DFT results

* BaZn2 [Imma, orthorhombic]: PET-MAD-S 1.6 (machine-learned potential) volume per atom 27.8 Å^3/atom
* Ta2GaC MAX phase [P63/mmc, hexagonal], -1% [0001] uniaxial strain: DFT-PBEsol average DOS within approximately ±0.2 eV of the Fermi level 0.395 states/eV per atom